{"compound": "AgTeF6", "space_group": "Fm-3m", "system": "(001) slab, d_slab = 8.6 Å", "method": "DFT (PBEsol)", "surface formation energy [J/m2]": 0.14}
{"compound": "IrMgNaH6", "space_group": "F-43m", "system": "neutral vacancy on the H sublattice, 36-atom supercell", "method": "r2SCAN meta-GGA", "cell spin magnetic moment [Bohr magnetons]": 1, "largest local magnetic moment (spin contribution) [Bohr magnetons]": 0.341}
{"compound": "PtFeZr2As2", "space_group": "I-42d", "method": "HSE06 hybrid DFT", "V/N [A^3/atom]": 17.7}
{"compound": "PtIr3Sr4Si4", "space_group": "I-42m", "method": "r2SCAN meta-GGA", "formation enthalpy [eV per atom]": -0.83}
{"compound": "Bi3La4Mg4SbO2", "space_group": "Amm2", "method": "r2SCAN meta-GGA", "density of states N(E) averaged over approximately EF ± 0.4 eV [states/eV per atom]": 0.437, "enthalpy of mixing ΔH_mix from the I4/mmm end members Mg2La2Sb2O and Mg2La2Bi2O [meV atom⁻¹]": 1.087}
{"compound": "Bi2ScCa", "space_group": "R-3m", "system": "(11-20) slab, d_slab = 12.7 Å", "method": "N12", "WF [eV]": 3.89}
{"compound": "Gd2O3", "system": "(11-20) film, about 7 Å thick, with Ga for the outermost Gd", "method": "r2SCAN meta-GGA", "magnetic moment [Bohr magnetons per atom]": 1.40}
{"compound": "Zn3CdTe4", "space_group": "R3m", "system": "(11-20) slab, d_slab = 4.4 Å", "method": "r2SCAN meta-GGA", "electron affinity (EA) [eV]": 2.94}
{"compound": "AgCuAu2S8", "space_group": "P2", "method": "HSE06 hybrid DFT", "formation enthalpy [eV per atom]": -0.02}
{"compound": "Cu4Co", "space_group": "R-3m", "method": "r2SCAN meta-GGA", "V/N [A^3/atom]": 11.3}
{"compound": "chalcopyrite AlCuSe2", "system": "B incorporated on the Cu sublattice, 1 in every 8 substituted", "method": "DFT (PBEsol)", "remark": "doubtful", "cell spin magnetic moment [Bohr magnetons]": 0.376, "largest local magnetic moment (spin contribution) [Bohr magnetons]": 0.052}
{"compound": "NiBaF4", "space_group": "Cmc21", "system": "(010) slab, d_slab = 21.6 Å", "method": "DFT (PBEsol)", "electron affinity (EA) [eV]": 5.10}